Simulation summary

According to GGA-PBE, CeScS₂ (Fd3̄m, cubic) has a mean atomic volume of 20.4 Å3/atom.